Computed values

We ran PBEsol on rutile germania ((001)-plane biaxial strain: +1.5%) and found that its (001) out-of-plane strain is -0.881 %.

We ran PBEsol on rutile stannic oxide ((001)-plane biaxial strain: +4.5%) and found that its (001) out-of-plane strain is -2.640 %.

When CuAu-ordered Ga$_{0.5}$Al$_{0.5}$N [P$\bar{4}$m2] ((001)-plane biaxial strain: -0.5%) is calculated with PBEsol (remark: doubtful), the (001) out-of-plane strain is 0.555 %.

We ran PBEsol on tetragonal ordered Mg$_{0.75}$Zn$_{0.25}$O [I4/mmm] ((001)-plane biaxial strain: +3.6%) and found that its (001) out-of-plane strain is -2.536 %.

When CuAu-ordered In$_{0.5}$Ga$_{0.5}$P ((001)-plane biaxial strain: +1.5%) is calculated with PBEsol, the (001) out-of-plane strain is -1.517 %.